First-principles data

## F<sub>6</sub>H<sub>3</sub>InTl<sub>2</sub> (C2/m, #12)
LDA results
remark: doubtful: it includes the strain energy of another functional's geometry
energy of mixing from TlHF2 and InHF2 in the R-3m structure: -0.387 meV/atom